At the SCAN level, Mg2SnZnO4 in P2/m (at 16 GPa) (remark: doubtful: the gap is so narrow that the bands may be inverted) shows a hole mass (harmonic mean over directions) of 0.750 m_e.
According to LAK, In4GeP2Te in I-42m has a hole mass (harmonic mean over directions) of 0.139 m_e.
At the optB88-vdW level, SnCd4S3Se2 in R3m shows a hole mass (harmonic mean over directions) of 0.391 m_e.
According to SCAN+rVV10, YSO in Cm has a hole mass (harmonic mean over directions) of 1.337 m_e.
According to rev-vdW-DF2, PSF3 in Pmn21 (at 6 GPa) has a hole mass (harmonic mean over directions) of 1.458 m_e.
According to r²SCAN+D4, MgZn5S4Se2 in P3m1 has a hole mass (harmonic mean over directions) of 0.462 m_e.
At the PBEsol level, Ag3VSSe3 in R3m shows a hole mass (harmonic mean over directions) of 0.599 m_e, a shear modulus (Hill average) of 10.57 GPa, a Young's modulus (Hill average) of 28.03 GPa, an elastic constant C11 of 38.22 GPa and an elastic constant C12 of 17.18 GPa.
At the r²SCAN+D3(BJ) level, La2CF2 in R-3m (remark: doubtful: two programs disagree under rev-vdW-DF2) shows a hole mass (harmonic mean over directions) of 2.008 m_e.
According to revTPSS, Sr3HfZrO7 in I4mm (on the lattice of Sr3HfTiO7) has a hole mass (harmonic mean over directions) of 1.306 m_e.
At the r²SCAN+D3(BJ) level, Mo3S3Se2Te in Cm shows a hole mass (harmonic mean over directions) of 0.915 m_e.
According to r²SCAN, RbNaZnTe2 in C2/c has a hole mass (harmonic mean over directions) of 0.907 m_e.
At the r²SCAN level, Bi2GeO5 in Cmc21 (-3.6% uniaxial strain along [010]) (remark: doubtful) shows a hole mass (harmonic mean over directions) of 1.674 m_e.